formula, space group, method, remark, formation energy [eV per atom]
PbMoF6, R-3, HSE06, -, -2.57
La₂MoWN₆, Pm, SevenNet-l3i5 (machine-learned potential), doubtful, -1.01
TiAgCo₄, F4̄3m, r2SCAN, doubtful, -0.05
LaCuAlSi₂, I4mm, HSE06, -, -0.46
Nb₃Pd, Pm3̄n, HSE06, -, -0.21
Ta₄WMoRu₂, Amm2, PBEsol, -, -0.31
LaBi₂O₄I, P4/mmm, SevenNet-0 (machine-learned potential), -, -1.96
Ca₂RuN₂, I4/mmm, SCAN+rVV10, -, -0.77
Ti₂MnFeRu₄, I4/mmm, PBEsol, -, -0.30
Li2ScGaSe4, I-4, MACE-MPA-0 (machine-learned potential), -, -1.17
BeZn₃S₄, I4̄2m, BLYP, doubtful: it includes the strain energy of another functional's geometry, -0.91
CdZn₅Se₆, P3m1, SOGGA, doubtful: it includes the strain energy of another functional's geometry, -0.58